Calculated properties

formula & space group & case & functional & remark & result \\
\hline
Ag1 Ir1 S2 & R$\bar{3}$m & - & r2SCAN+rVV10 & - & calculated bandgap energy 1.06 eV \\
Al2 Au1 Sc1 & Cmcm & (132) slab & r2SCAN+rVV10 & - & vacuum work function 4.36 eV \\
Se1 Ta2 & P$\bar{3}$m1 & (0001) slab & optB86b-vdW & - & E$_{surf}$ 0.23 J m⁻² \\
IrB$_{2}$ (iridium diboride) & Pmmn & dilute Be solute & r2SCAN & - & ΔH$_{sol}$(Be) -0.66 eV; solution energy of Be referenced to its chemical potential at saturation 0.58 eV; change in crystal volume on incorporating a single beryllium impurity 1.5 Å^3 \\
Rh3 Sm2 Zn1 & R$\bar{3}$m & (11$\bar{2}$3) slab & r2SCAN & - & E$_{surf}$ 1.54 J m⁻² \\
Er2Pd5Au5 & C2/m & - & r2SCAN & - & shear elastic modulus 42 GPa; Young's modulus (Y) 115 GPa \\
BaPdTl & Pbcm & (100) surface & RPA, on RPBE's structures & relaxed again to a volume 8% larger than its try's & E$_{ads}$^RPA(CO) -0.78 eV \\
C1 N2 Sc6 & C2/m & - & r2SCAN & - & calculated bandgap energy 0.00 eV \\
Cu4 Se1 Te3 & Pmm2 & - & r2SCAN & - & ΔH$_{f}$ -0.09 eV atom⁻¹ \\
Ba3 O9 Sr1 Ta2 & P$\bar{3}$m1 & - & HSE06 & - & ΔH$_{f}$ -3.08 eV atom⁻¹ \\
Co3 Ru1 & Pm$\bar{3}$m & - & r2SCAN & - & largest atomic magnetic moment 2.05 μ_B; saturation magnetization 1.77 T; absolute value of the spin polarization at E$_{F}$ 32 %; FM stabilisation energy against the most favourable competing order 114 meV per magnetic atom \\
Be4 Cd1 Te5 & I$\bar{4}$m2 & (118) slab & r2SCAN & - & E$_{surf}$ 0.46 J m⁻² \\
ZrSnO4 & P2/c & - & r2SCAN, of the electrons alone, at long wavelengths & - & birefringence 0.070; refractive index 2.094 \\
ordered inverse spinel zinc orthotitanate & - & point defect $\mathrm{Mg_{Ti}}$ & r2SCAN, against HSE06's band edges & - & acceptor level above the VBM 0.84 eV; trap depth of the deepest defect level, relative to the nearest band edge 1.23 eV \\
Ba1 Ga1 N1 & C2/m & - & HSE06 & - & ΔH$_{f}$ -0.49 eV atom⁻¹ \\
Al3 Ru4 Ti1 & Im$\bar{3}$m & - & r2SCAN & - & ΔH$_{f}$ -0.78 eV atom⁻¹ \\